Formula; Space group; Case; Functional; Remark; Result
YAl3N4; Cm; Cd on Y's site, an ordered alloy; DD-RSH-CAM; this charge state isn't settled; "nearest-neighbor Cd-N distance (charge state +3) 2.09 Å; cadmium displacement from the lattice site in the +3 charge state 0.43 Å; nearest-neighbor Cd-N distance (charge state 0) 2.15 Å; cadmium displacement from the lattice site in the 0 charge state 0.17 Å; nearest-neighbor Cd-N distance (charge state -1) 2.15 Å; cadmium displacement from the lattice site in the -1 charge state 0.07 Å"
SiH3CH3* on TaSi2(10-12) (Si-terminated) with 9.2 Cl per nm² pre-adsorbed; -; 1.53 nm² cell; rev-vdW-DF2; "this method missed its lab check on clean surfaces; the surface itself rearranges; the layer has a lower arrangement that the search missed; may include a further rebuilding of the surface; the layer is metastable"; adsorption energy ΔE_ads (exothermic negative) -0.26 eV